Calculated properties

plumbous oxide (PbO) (Aem2, #39)
functional: optB86b-vdW
ΔHf: -1.17 eV/atom
observed: PbO (phase not stated): formation enthalpy = -217.32 kJ/mol (298.15 K)

chromium(IV) fluoride (CrF4) (R-3, #148)
functional: r2SCAN
largest site-resolved magnetic moment: 1.57 μ_B

NaCu2CmF8 (I422, #97)
functional: r2SCAN
largest site-resolved magnetic moment: 6.44 μ_B
magnetic polarization J: 0.38 T
E(lowest non-FM order) − E(FM): -16 meV per magnetic atom

half-Heusler LuPtBi (F-43m, #216)
functional: r2SCAN
magnetic moment: 0.00 μ_B/atom

CoTiF8 (Cm, #8)
functional: r2SCAN+U
ρ_calc: 3.33 g/cm^3
formation energy with respect to competing phases: 35 meV per atom

thallous tungstate (Tl2WO4) (Fd-3m, #227)
functional: r2SCANh
computed Eg: 2.61 eV

calcium hafnium oxide (CaHfO3) (Pnma, #62)
functional: HSE06
computed Eg: 4.52 eV

copper iron diselenide (CuFeSe2) (Pna21, #33)
functional: r2SCAN
largest site-resolved magnetic moment: 3.42 μ_B
magnetic polarization J: 0.00 T
E(lowest non-FM order) − E(FM): -367.9 meV per magnetic atom